Computed values

DFT (PBEsol) gives a Ga_{Sn} center in hexagonal EuCdSn (P6₃mc) (1 in 12) (remark: doubtful) a DOS within ~0.4 eV of E_F of 2.544 states/eV per atom. optPBE-vdW gives LuSi (P21/m) a DOS within ~0.4 eV of E_F of 0.473 states/eV per atom. r2SCAN-L gives orthorhombic CuSn₄ (Ccce) a DOS within ~0.4 eV of E_F of 0.445 states/eV per atom. r2SCAN meta-GGA gives As substituting for Ni in L10 NiPt (P4/mmm) (25% As) a DOS within ~0.4 eV of E_F of 0.838 states/eV per atom, a spin polarisation near the Fermi level of -51.98 %, a net spin magnetic moment per cell of 3.588 Bohr magnetons and a largest atomic spin magnetic moment of 0.934 Bohr magnetons. r2SCAN+SOC gives a V_{Rh}[0] center in orthorhombic YRhAuAg (Pmmm) (32-atom cell) a DOS within ~0.4 eV of E_F of 0.304 states/eV per atom. HSE06 hybrid DFT gives AgSbSe3 (C2/m) a DOS within ~0.4 eV of E_F of 0.369 states/eV per atom. HISS predicts that a neutral Bi vacancy (next to 2 Bi and 10 In) in In13Bi3 (Amm2) (32-atom cell) has a DOS within ~0.4 eV of E_F of 0.398 states/eV per atom. AM05 predicts that tetragonal Mn₂Fe₂Ni₃ (I4mm) (remark: doubtful) has a DOS within ~0.4 eV of E_F of 1.256 states/eV per atom, a spin polarisation near the Fermi level of 7.75 % and a largest atomic spin magnetic moment of 2.436 Bohr magnetons. HSE06 hybrid DFT predicts that a Li_{Mg} center (site 1 of 2) in tetragonal Mg₃Pt₁₂Au (P4/mmm) (1 in 6) has a DOS within ~0.4 eV of E_F of 0.626 states/eV per atom. HSE06 hybrid DFT gives a Ge_{Si} center (next to 6 Fe, 1 Ir and 6 Si) in rhombohedral Fe₃IrSi₄ (R3) (1 in 16) a DOS within ~0.4 eV of E_F of 0.205 states/eV per atom, a spin polarisation near the Fermi level of 5.82 %, a net spin magnetic moment per cell of 19.75 Bohr magnetons and a largest atomic spin magnetic moment of 2.102 Bohr magnetons. TASK predicts that Hf substituting for Ti in 1T-TiSe2 (P-3m1) (1 in 9) has a DOS within ~0.4 eV of E_F of 0.200 states/eV per atom. WC predicts that a Pb_{In} center in tetragonal Au₂Zn₂In (I4/mmm) (1 in 5) has a DOS within ~0.4 eV of E_F of 0.305 states/eV per atom. HSE06 hybrid DFT predicts that LiZrCu4 (F-43m) has a DOS within ~0.4 eV of E_F of 0.392 states/eV per atom. r2SCAN+SOC predicts that CaYPd6 (P4/mmm) has a DOS within ~0.4 eV of E_F of 0.665 states/eV per atom. DFT-LDA predicts that a S_{N} center in tetragonal U₂N₂Te (I4/mmm) (1 in 10) has a DOS within ~0.4 eV of E_F of 1.873 states/eV per atom, a spin polarisation near the Fermi level of 82.99 %, a net spin magnetic moment per cell of 20.93 Bohr magnetons and a largest atomic spin magnetic moment of 1.535 Bohr magnetons. HSE06 hybrid DFT predicts that a neutral N vacancy (site 3 of 4) in Nb3VN4 (P3m1) (32-atom cell) has a DOS within ~0.4 eV of E_F of 0.349 states/eV per atom. BEEF-vdW predicts that orthorhombic Gd₃Pd₃CdSn₂ (Amm2) (remark: doubtful: the average over energy may be far from the value at the Fermi level itself, and can even change the other way) has a DOS within ~0.4 eV of E_F of 0.880 states/eV per atom and a spin polarisation near the Fermi level of -32.14 %. HSE06+D3(BJ) gives a V_{Ta}[0] center (site 1 of 2) in monoclinic ordered TaWS₁.₅Se₂.₅ (Pm) (24-atom cell) a DOS within ~0.4 eV of E_F of 0.203 states/eV per atom. HSE06 hybrid DFT gives a Nᵢ[0] center in trigonal Ba₂Mg₆Ge₃ (P31m) (33-atom cell) a DOS within ~0.4 eV of E_F of 0.295 states/eV per atom. r2SCAN meta-GGA predicts that a V_{W}[0] center in cubic WRu₂Zn (Fm-3m) (32-atom cell) has a DOS within ~0.4 eV of E_F of 0.490 states/eV per atom. BEEF-vdW predicts that Bi2CuO4 (I4/mmm) has a DOS within ~0.4 eV of E_F of 0.309 states/eV per atom. HSE06 hybrid DFT gives a Zr_{La} center (next to 1 Ag and 2 Rh) in tetragonal La₈Rh₅Ag (I-4) (1 in 16) a DOS within ~0.4 eV of E_F of 0.559 states/eV per atom. rVV10 predicts that a V_{Se}[0] center (site 2 of 4) in monoclinic HfZr₂TaSe₈ (P2/m) (24-atom cell) has a DOS within ~0.4 eV of E_F of 0.387 states/eV per atom. r2SCAN+D3(BJ)-ATM gives an Oᵢ[0] center in tetragonal Mo₆PtAl (P-4m2) (32-atom cell) a DOS within ~0.4 eV of E_F of 0.613 states/eV per atom.